DFT results

| Crystal | Space group | System | Theory | Remark | Result |
|---|---|---|---|---|---|
| threefold-coordinated C atom (Si_3≡C•) near the interface of SiO2 on polar 4H-SiC faces | - | 0.8 Å into the 4H-SiC from interface 2, the C face, (000-1), of 4H-SiC against SiO2, total charge 0, reaction: C-H + HCl → C-Cl + H2 | RPBE | one path at one site in one model; an end point may not be fully relaxed; the products have a lower arrangement; not checked against measurements | relative energy of the final state (zero = neutral passivated site alone + HCl gas) 5.72 eV |
| CN4Si2 | #41 | molybdenum interstitial (Mo_i) | r2SCAN with HSE06 band edges | a lower state may be missing; less sure for a partly filled d or f shell; an unsure finite-size correction; the carriers may be the host's own; a charge may not be stable; the host's gap may be too narrow | (2−/3−) defect level above the top of the valence band 5.23 eV; (2−/3−) defect level below the bottom of the conduction band 0.54 eV |
| surface reaction MoO2I2_ads → MoO2I_ads + I_ads on tetragonal MoSi2(110) terminated by both Mo and Si atoms | - | - | optB88-vdW//rev-vdW-DF2 | this method puts whole depositions too far uphill | ΔE_rxn (species adsorbed separately) 0.07 eV |
| amorphous SiO2 with one OH group to six Si (modelled as Si36O75H6) | - | reaction Si-OH + CH3OH → Si-OCH3 + H2O of one molecule with one Si-OH bond, at one 1.61 Å bond picked as typical, with the attacked Si bonded to 4 O, and the leaving O to 1 H and 1 Si at an angle of 123° to the bond, in the product | r2SCAN+rVV10 | the glass is a bond-switching model | distance between the attacked Si and the O of the molecule 1.60 angstrom |
| hydroxylated monoclinic ZrO2(-111) slab carrying 4.5 bridging OH groups per square nanometer | - | band of the Zr-O stretch of O bonded to Hf and Zr (mixed with the symmetric Hf-O stretch of O bonded to Hf and Zr; the higher in wavenumber of 2 such; one mode per cell) at the reacting site after the step O-H* + O-HfCl3* → (O)2HfCl2* + HCl (earlier: HfCl4 binds at O-H and loses Cl as HCl), simulation cell of 1.3 nm² | PBEsol | not checked against measurements; the product may have lower forms; rough, from few k-points | in-plane infrared intensity I_x + I_y per cell 110 km/mol |
| TS for inward diffusion of N into the stepped Ru(10-15) surface | - | N overlayer of areal density 9.9 nm⁻² (10 atoms per cell), most weakly held atom between its optimal sites on the surface and no more than 2.15 Å beneath it, remainder left adsorbed | rev-vdW-DF2 | the saddle leads to a state with another adatom moved | maximum host-atom displacement induced by all N atoms in the cell 0.71 angstrom; substrate deformation energy per supercell caused by all its N atoms 5.18 eV |
| α-cristobalite SiO2(101) slab bearing 4.9 single silanols (≡Si-OH) per square nanometer of surface | - | band of the bend of NH bonded to Mo and N (mixed with the rock of NH2 bonded to N; the higher in wavenumber of 2 such; one mode per cell) at the reacting site after the step O-MoCl4* + N2H4 → O-MoCl3(NHNH2)* + HCl (earlier: MoCl5 binds at O-H and loses Cl as HCl), simulation cell of 1.6 nm² | r2SCAN+rVV10 | such values missed their lab check in r2SCAN+rVV10; the product may have lower forms | harmonic vibrational frequency 1488 cm-1 |
| AlN(0001):NH2(0.75 ML)+NH3(0.25 ML) on top Al atoms | - | recoil ejection of Al(NH2) from the surface, Al(NH2) launched as a whole along the outward normal, its Al having 3 bonds to surface N and lying 2.42 Å below the outermost atom, 1.00 nm² surface cell, T = 0 K | r2SCAN molecular dynamics | not checked against measurements; may be off, as the trajectory didn't conserve energy well | estimated final outward KE of escaped Al(NH2)2 following a recoil of 13.92 eV 0.11 eV |
| the reactant complex of the gas-phase oxidative addition Rh(CH2CHCH2)(CO) + SiHCl3 → RhH(CH2CHCH2)(SiCl3)(CO) | - | singlet | r2SCAN-D4//ωB97X-D3(BJ) | not checked against measurements | enthalpy at 298 K with respect to the infinitely separated reactants -117.4 kJ mol⁻¹ |
| amorphous oxide with a metal composition of In:Ga:Zn = 5:1:6 | - | In atom (with a share of the trapped electrons; neighbours O at 2.11, 2.12 and 2.20 Å; nearest metal Zn at 3.06 Å; 1.71 Å from the defect) at an O vacancy with one H 2.7 Å away (charge -1; as H on metal; the missing O was bonded to 2 In and 2 Zn; the metals nearest to the vacant site are In at 1.7 Å, Zn at 1.9 Å, In at 2.0 Å, Zn at 2.7 Å and Ga at 3.6 Å) | LAK ΔSCF on r2SCAN geometries | not checked against measurements; a learned potential made the glass; it may ionize in a larger cell; metals trap two of the electrons, and in HSE06 such forms are almost never as stable as charge +1; without the cell's charged background, about 0.2 eV higher per unit of positive charge | ΔBE(In 3d) relative to the In mean in the defect-free film -0.75 eV |
| Mo | #229 | ordered alloy with Ni substituting for 1 of 16 Mo atoms, neutral Mo15Ni supercell, space group Pm-3m, uniaxial tension along [100], transverse stresses relaxed | PBEsol | not checked against measurements; earlier instabilities weren't tested | ideal tensile strength (ITS, first local maximum in true stress) 23.9 GPa; critical engineering strain ε_c at peak tensile stress 11.2 %; solute-induced relative change in the host's ideal strength in tension -20.7 % |
| the aqueous conversion of [Ba(C5H7O2)(H2O)7]⁺ (distorted capped square antiprismatic, singlet, ligand bound by 2 carbonyl O) to [Ba(C5H7O2)(H2O)6]⁺ (dodecahedral, singlet, ligand bound by 2 carbonyl O) | - | balanced by liquid water; ligand, in any protonation state: acetylacetonate | r2SCAN-D4/SMD//B3LYP-D4 with no outer waters | not checked against measurements | change in standard Gibbs free energy at 25 °C -4.2 kJ mol⁻¹ |